Formula & Space group & Case & Functional & Remark & Result & lab value \\
\hline
IrZrLiSi & F-43m & - & WC & - & formation energy -0.8 eV/atom & - \\
Al$_{4}$CoRu$_{2}$ & R-3m & -1% axial strain in the [11-20] direction & r²SCAN & without LO-TO splitting & highest phonon wavenumber at q = 0 (without LO–TO splitting) 360 1/cm & - \\
PtK$_{2}$S$_{2}$ & Cmc2$_{1}$ & - & HSE06 & - & theoretical direct gap E$_{g}$,dir 2.924 eV & - \\
Sr5MgO6 & C2/m & +2% biaxial strain in the (100) plane & r²SCAN & - & mean atomic volume 16 Å3/atom & - \\
NbAlO$_{4}$ & P2$_{1}$/c & - & PBEsol & without LO-TO splitting & highest phonon wavenumber at q = 0 (without LO–TO splitting) 848 1/cm & - \\
In2Ga2AlAs2P3 & Cm & - & PBEsol & - & bulk modulus K 71 GPa & - \\
AlYLaCd & F-43m & at the lattice parameters of MgLaYAl & HSE06 & - & theoretical band gap 0.0 eV & - \\
NaLuSe2 & R-3m & - & HSE06 & - & theoretical direct gap E$_{g}$,dir 3.936 eV & - \\
NbLaS$_{4}$ & C2/c & - & PET-MAD-S 1.6 (machine-learned potential) & - & formation energy -1.6 eV/atom & - \\
Ga$_{5}$Hf$_{3}$ & Pmmm & - & PBEsol & - & formation energy -0.5 eV/atom & - \\
Pd$_{8}$TeS & P-4 & - & HSE06 & - & average DOS within approximately ±0.4 eV of the Fermi level 0.357 states/eV per atom; maximum zone-centre phonon frequency ω$_{max}$ of the modelled cell 265.9 1/cm & - \\
InZnZrHf & I4/mmm & under an applied pressure of 5 GPa & rVV10 & - & average DOS within approximately ±0.2 eV of the Fermi level 0.814 states/eV per atom & - \\
Ge$_{4}$RuP$_{4}$ & P1 & -1.5% (001) biaxial strain & PBEsol & - & lowest zone-center optical phonon frequency (negative if imaginary) 129.6 1/cm & - \\
BaAgAu2Ga & I-4m2 & - & PBEsol & - & product of resistivity and electron mean free path in the ab plane 13.21 10⁻¹⁶ Ω m²; c-axis resistivity scaling figure of merit (ρ$_{0λ}$) 24.70 10⁻¹⁶ Ω m²; Poisson's ratio (Voigt–Reuss–Hill average) 0.419; v$_{L}$ (polycrystal) 2.924 km s⁻¹; v$_{t}$ (polycrystal) 1.094 km s⁻¹; elastic Debye temperature θ$_{D}$ 129.9 K & - \\
Zn$_{2}$BeHgS$_{2}$Se$_{2}$ & P2 & - & PET-MAD-S 1.6 (machine-learned potential) & - & mean atomic volume 21 Å3/atom & - \\
ZnCd3S2Se2 & Cm & - & optB86b-vdW & doubtful: it includes the strain energy of another functional's geometry & excess enthalpy over a mechanical mixture of Cm Cd$_{2}$SSe and Cm Zn$_{2}$SSe 13.60 meV atom⁻¹ & - \\
Ru2GaP & P4/mmm & on the lattice of Ru2AlP & PBEsol & - & room-temperature resistivity 6 μΩ-cm & - \\
Zn$_{3}$BeS$_{4}$ & P-43m & +1.6% axial strain in the [001] direction & PBEsol & - & lowest zone-center optical phonon frequency (negative if imaginary) 93.31 1/cm; mean electronic dielectric constant ε$_{∞}$ 5.889; n$_{∞}$ (orientational average) 2.427; birefringence Δn (n$_{e}$ − n$_{o}$) 0.017 & - \\
AlGaInBSb$_{4}$ & Pm & - & LAK & doubtful: it includes the strain energy of another functional's geometry & formation energy 0.0 eV/atom & - \\
Sr$_{2}$BaAs$_{2}$ & P-3m1 & - & r²SCAN & - & elastic stiffness constant C$_{44}$ 26.07 GPa; maximum zone-centre phonon frequency ω$_{max}$ of the modelled cell 158.1 1/cm; Poisson's ratio (Voigt–Reuss–Hill average) 0.280; v$_{L}$ (polycrystal) 3.595 km s⁻¹; v$_{t}$ (polycrystal) 1.987 km s⁻¹; elastic Debye temperature θ$_{D}$ 198.7 K & - \\
YFrSe$_{2}$ & R-3m & under uniaxial strain of +1.6% in the [11-20] direction, other dimensions fixed & ωB97X & - & theoretical band gap 7.0 eV & - \\
Au$_{4}$Sr$_{4}$As$_{3}$P & Imm2 & biaxially strained by -1.5% in the (001) plane, cell otherwise fixed & PBEsol+D3(BJ) & doubtful: the gap is so narrow that the bands may be crossed or inverted & theoretical band gap 0.1 eV & - \\
Al$_{7}$AgLa$_{2}$ & P4mm & - & PET-OMAD-S (machine-learned potential) & - & VRH shear modulus G 31.67 GPa; VRH-averaged elastic modulus E 82.75 GPa; elastic stiffness constant C$_{11}$ 100.1 GPa; elastic stiffness constant C$_{12}$ 55.75 GPa; elastic stiffness constant C$_{13}$ 52.67 GPa; elastic stiffness constant C$_{33}$ 120.4 GPa & - \\
CuSr & R-3m & - & r²SCAN & doubtful & mean Fermi velocity ⟨v$_{F}$⟩ 4.668 10⁵ m/s & - \\
PbCaSr$_{2}$Te$_{4}$ & P2/m & +0.5% axial strain in the [001] direction & r²SCAN & - & strain energy per atom 0.136 meV atom⁻¹; uniaxial stress σ (positive in tension) 0.243 GPa & - \\
AgPtTi$_{4}$ & Cmmm & - & PBEsol & - & formation energy -0.4 eV/atom & - \\
VPd2Cu & P4/mmm & - & PBEsol & - & bulk modulus K 200 GPa & - \\
Hg$_{3}$Mg$_{4}$O$_{7}$ & I4/mmm & - & PBEsol & - & elastic stiffness constant C$_{33}$ 133.4 GPa; elastic stiffness constant C$_{44}$ 14.74 GPa; Poisson's ratio (Voigt–Reuss–Hill average) 0.389; v$_{L}$ (polycrystal) 4.441 km s⁻¹; v$_{t}$ (polycrystal) 1.895 km s⁻¹; elastic Debye temperature θ$_{D}$ 279.0 K & - \\
CoCu7 & Fm-3m & - & AM05 & not the ground state & magnetic moment per atom 0.1 μB/atom & - \\
WAg & P4/nmm & - & MS1 & - & mean atomic volume 17 Å3/atom & - \\
LaNi & Cmcm & - & HSE06 & - & theoretical band gap 0.0 eV & band gap 0 eV (a metal, no gap) \\
Li$_{4}$Rb$_{2}$PSb & Pmm2 & - & HISS+SOC & - & mean atomic volume 26 Å3/atom & - \\